DFT results

Crystal & Space group & Case & Functional & Remark & Result \\
\hline
monoclinic ZrO₂ & - & rhenium incorporated on the zirconium sublattice (ReZr), growth conditions chosen to minimise the dopant's formation energy, chemical potentials of 0 eV (Re) and -6.31 eV (Zr) referenced to the elements & r2SCAN with HSE06 band edges & not checked against measurements & formation energy (charge -3, Fermi level at VBM) 15.12 eV \\
rhombohedral Bi₂Se₃ & - & platinum interstitial (Ptᵢ), under the most favourable growth conditions for the dopant, Δμ_Pt = -0.33 eV relative to the elemental phase & r2SCAN+rVV10 with HSE06 band edges & a lower state may be missing; not checked against measurements & formation energy (charge +4, Fermi level at VBM) 0.35 eV; formation energy (charge +3, Fermi level at VBM) 0.45 eV; formation energy (charge +2, Fermi level at VBM) 0.67 eV; formation energy (charge +1, Fermi level at VBM) 1.13 eV; formation energy (charge 0, Fermi level at VBM) 1.35 eV; formation energy with the Fermi level at midgap 1.35 eV \\
MgZnSe₂ & P4̄m2 & gadolinium incorporated on the magnesium sublattice (GdMg), ordered alloy phase, chemical potential of gadolinium set to 0 eV and of magnesium to 0 eV, measured from their elemental values & r2SCAN+rVV10 with HSE06 band edges & the guest's 4f shell is frozen; not checked against measurements & formation energy (charge +1, Fermi level at VBM) -2.30 eV; formation energy (charge -1, Fermi level at VBM) 3.82 eV; formation energy with the Fermi level at midgap -0.83 eV \\
luzonite-type Ga₃AlAs₄ & - & sulfur incorporated on the arsenic sublattice (SAs), atomically ordered alloy, growth limit most favourable to defect formation, sulfur and arsenic chemical potentials of -1.84 and -0.9 eV, respectively, measured from the elements & r2SCAN with HSE06 band edges & not checked against measurements & formation energy (charge +1, Fermi level at VBM) -0.12 eV; formation energy (charge -1, Fermi level at VBM) 3.56 eV; formation energy with the Fermi level at midgap 0.72 eV \\
alpha-AlF₃ & - & calcium incorporated on the aluminum sublattice (CaAl), growth conditions chosen to minimise the dopant's formation energy, chemical potentials of -10.54 eV (Ca) and -12.23 eV (Al) referenced to the elements & r2SCAN with HSE06 band edges + a polaron self-interaction correction & not converged with the cell's size; not checked against measurements & formation energy (charge 0, Fermi level at VBM) 2.50 eV \\
α-Ga₂O₃ & - & silicon incorporated on the oxygen sublattice (SiO), growth conditions chosen to minimise the dopant's formation energy, chemical potentials of -2.39 eV (Si) and -3.34 eV (O) referenced to the elements & r2SCAN with HSE06 band edges & not checked against measurements & formation energy (charge +2, Fermi level at VBM) 0.13 eV \\
InAl₃P₄ & P4̄3m & lead incorporated on the indium sublattice (PbIn), atomically ordered alloy, growth limit most favourable to defect formation, lead and indium chemical potentials of -0.04 and -0.7 eV, respectively, measured from the elements & r2SCAN with HSE06 band edges & not checked against measurements & formation energy (charge +1, Fermi level at VBM) -0.43 eV; formation energy (charge -1, Fermi level at VBM) 3.54 eV; formation energy with the Fermi level at midgap 0.77 eV \\
rutile MgF₂ & - & selenium incorporated on the fluorine sublattice (SeF), atoms exchanged with reservoirs of the pure elements & hybrid DFT (HSE06) & not checked against measurements & formation energy (charge 0, Fermi level at VBM) 8.19 eV; formation energy (charge -1, Fermi level at VBM) 14.03 eV \\
stibnite Sb2S3 & Pnma & Er on Sb's site, on the 4c site with 5 S neighbours at a mean 2.70 Å, in the growth that favours it most, with chemical potentials relative to the elements of -5.13 eV for Er and 0 eV for Sb & r2SCAN+rVV10 with HSE06 band edges & the guest's 4f shell is frozen; not checked against measurements & formation energy (charge -1, Fermi level at VBM) 2.03 eV \\
MgZn₇Se₈ & F4̄3m & carbon incorporated on the selenium sublattice (CSe), ordered alloy, 16e Wyckoff site, Zn3Mg1 coordination, average bond length 2.47 Å, chemical potentials of the pure elements & hybrid DFT (HSE06) & not checked against measurements & formation energy (charge -2, Fermi level at VBM) 8.84 eV \\
monoclinic As₂Te₃ & - & palladium incorporated on the arsenic sublattice (PdAs), 4i Wyckoff site, 6 Te neighbours, mean distance 2.87 Å, most favourable growth conditions, Δμ_Pd = -1.05 eV and Δμ_As = -0.02 eV relative to the elemental phases & r2SCAN+rVV10 with HSE06 band edges & the defect may not keep this charge in a larger cell; not checked against measurements & formation energy (charge -2, Fermi level at VBM) 2.35 eV \\
Ta3N5 & Cmcm & Be on Ta's site, on the 8f site with 6 N neighbours at a mean 2.09 Å, with chemical potentials relative to the elements of -1.34 eV for Be and -1.68 eV for Ta & r2SCAN with HSE06 band edges & not checked against measurements & formation energy (charge +1, Fermi level at VBM) 3.39 eV; formation energy (charge 0, Fermi level at VBM) 4.86 eV; formation energy (charge -1, Fermi level at VBM) 6.21 eV; formation energy (charge -3, Fermi level at VBM) 8.18 eV; formation energy with the Fermi level at midgap 4.53 eV \\